DFT results

crystal; space group; system; theory; remark; eQV_zz/h at the ⁷⁵As nucleus [MHz]; spin density integrated over the atom's Voronoi cell [electrons]
zinc-blende GaAs; F-43m; O on As's site next to S on As's site, charge +1, spin 1/2, about Cs symmetry, nucleus: As with 4 Ga at 2.43 to 2.46 Å, 6.19 Å from the atom with the most spin; PBEsol on HSE06 geometries; this charge is never the stable one; 20.6; 0.013